Calculated properties

| formula | space group | system | functional | remark | result | measured |
|---|---|---|---|---|---|---|
| YInCl2 | R3m | sheet, 3 layers | LDA | - | DOS within ~0.2 eV of E$_{F}$ 0.997 states/eV per atom | - |
| Ti2PBr | P-6m2 | S substituting for Br, 25% S | GGA-PBEsol | doubtful: the average over energy may be far from the value at the Fermi level itself, and can even change the other way | DOS within ~0.4 eV of E$_{F}$ 0.421 states/eV per atom | - |
| LuBiAl$_{2}$O$_{6}$ | R3 | Sn at the Bi position, 1 in 4 | PET-OMat-S+D3(BJ) (machine-learned potential) | - | ΔE$_{sub}$ 0.50 eV | - |
| HfZrS$_{4}$ | - | sheet | r²SCAN | - | unit cell dimension a 3.665 Å; cell length b 6.348 Å; vertical distance between the top and bottom atoms 2.872 Å | - |
| Nb2O5 | Pmmn | (100) surface, 9.5 Å film | GGA-PBEsol | - | surface energy per unit area 0.78 J m-2 | - |
| ruthenium aluminide (RuAl) | - | (110) film, about 11 Å thick, with Ta for the outermost Al | WC | - | calculated energy gap 0.00 eV | - |
| Ni$_{3}$RuSi$_{8}$ | Pm-3m | - | r²SCAN | doubtful: it includes the strain energy of another functional's geometry | formation energy per atom -0.38 eV per atom | - |
| MgCu2-type ScAl$_{2}$ | - | Hf at the Sc position, 1 in 8 | GGA-PBEsol | - | ΔE$_{sub}$ 0.14 eV | - |
| Fe$_{2}$TeSO$_{8}$F$_{2}$ | C2 | - | HSE06 | - | calculated largest gap near E$_{F}$ 3.842 eV; calculated energy gap between occupied and unoccupied states 3.842 eV; largest on-site spin moment 4.057 Bohr magnetons | - |
| wurtzite AlP | P63mc | (10-10) surface, 10.0 Å film | r2SCAN+D3(BJ) | - | calculated energy gap 2.19 eV | bulk AlP (F-43m): band gap = 2.45 eV (300 K) |
| Ca2Au2Pb | P4/mbm | (100) surface, 4.0 Å film | r²SCAN | doubtful | DOS within ~0.2 eV of E$_{F}$ 0.508 states/eV per atom | - |
| Pb$_{4}$S$_{3}$O | - | sheet | HSEsol | - | ionisation energy 4.39 eV | - |
| stishovite (SiO2) | P42/mnm | (110) surface, 11.8 Å film | HSE06@PBE | - | E$_{vac}$ − E$_{CBM}$ 3.40 eV | SiO2 (phase not stated): electron affinity = 0.9 eV |
| RhCo (11-20) surface | R-3m | 7.8 Å film | GGA-PBE | doubtful: it includes the strain energy of another functional's geometry | surface energy per unit area 2.43 J m-2 | - |
| hexagonal germania | - | - | HSE06@PBE | - | calculated energy gap 5.29 eV | band gap = 6.6 eV (hexagonal, quartz type) |
| Al$_{2}$InAs$_{2}$Sb | I-4m2 | - | GGA-PBEsol | - | calculated density 4.567 g/cm3; avg. NN distance r$_{NN}$ 2.543 Å; average distance from In to its 4 nearest neighbors 2.632 Å; average distance from Al to its 4 nearest neighbors 2.569 Å | - |